- orthorhombic Ta₂NbC₃ (tantalum niobium carbide) in Immm, (001) surface, 14.2 Å thick film: DFT-PBEsol mean density of states in a window of roughly ±0.2 eV centred on EF 0.422 states/eV per atom
- orthorhombic Nb₃CN₂ in Amm2: PW91 (remark: doubtful: the average over energy may be far from the value at the Fermi level itself, and can even change the other way) mean density of states in a window of roughly ±0.4 eV centred on EF 0.264 states/eV per atom